Calculations on the tetragonal Ba3Ir2O7(001) surface [I4/mmm] with DFT-r2SCAN yield a work function φ of 1.90 eV. Calculations on rhombohedral Na2ScInS4 [R-3m] with DFT-r2SCAN yield an average volume per atom of 20.5 Å³ per atom. With DFT-r2SCAN, we obtain for monoclinic RbK3Cu12Se8 [Pm] a D_calc of 5.56 g cm⁻³, an energy above the lowest-energy combination of other phases of 25 meV atom⁻¹ and a cohesion energy of 3.44 eV atom⁻¹. With DFT-r2SCAN, we obtain for Sc2AsP [P63/mmc] a formation energy per atom of -1.60 eV atom⁻¹. Calculations on rhombohedral Th2GeC [R-3m] with DFT-r2SCAN yield a shear modulus G of 43 GPa and a modulus of elasticity of 115 GPa. With DFT-r2SCAN, we obtain for the orthorhombic TiRu7O16(100) surface [Immm] a surface energy per unit area of 1.11 J m⁻². Calculations on tetragonal AgPb3F8 [P4/mbm] with HSE06+D3 yield a calculated smallest direct band-gap energy E_g,dir of 2.66 eV, a calculated band gap with SOC of 2.63 eV, a D_calc of 7.38 g cm⁻³ and an energy above the lowest-energy combination of other phases of 1 meV atom⁻¹. With r2SCAN+U, we obtain for tetragonal TiSn2O4 [P42/mbc] a formation energy per atom of -2.24 eV atom⁻¹.